DFT results

CuNiO2 [C2/m] | PBEsol+DMFT | largest lasting moment of a d shell in the paramagnet 1.413 μB | largest instantaneous moment of a d shell 1.675 μB | mass enhancement of the quasiparticles 3.624
Hf2RhCu [P4/mmm] | LDA | density of states within about 0.2 eV of the Fermi level 0.985 states/eV per atom | mean Fermi velocity 3.474 10⁵ m/s